Compound	System	Functional	Result
yttrium and tungsten co-doped tetragonal-phase Hf0.5Zr0.5O2 (P42/nmc), at 6.25% and 3.12% of cation sites, respectively	σ = 0, single SQS configuration, Zr15Hf14Y2WO64	r2SCAN+rVV10	effective coordination number of Y 7.7; mean bond length of Y 2.310 Å; effective coordination number of Hf 6.6; mean bond length of Hf 2.138 Å; effective coordination number of Zr 6.7; mean bond length of Zr 2.153 Å
Y/H co-substituted polar orthorhombic HfO2, Y at 3.12% of the cation sublattice and H at 1.56% of the anion sublattice	σ = 0, single SQS configuration, Hf31YO63H	r2SCAN+rVV10	effective coordination number of Y 6.9; mean bond length of Y 2.247 Å; effective coordination number of Hf 6.8; mean bond length of Hf 2.131 Å; effective coordination number of O 3.4; mean bond length of O 2.132 Å